Crystal & Space group & Functional & Result \\
\hline
Ga3Al2P3Sb2 & R3m, No. 160 & r²SCAN+rVV10 & V/N 23 A^3/atom \\
AgBiSTe & R3m, No. 160 & r2SCAN & hole conductivity effective mass (directional harmonic mean) 0.259 m0 \\
BaPd2 & P6/mmm, No. 191 & LDA & heat of formation -0.5 eV/atom \\
LaSnC & P4/nmm, No. 129 & MACE-MPA-0 (machine-learned potential) & V/N 24 A^3/atom \\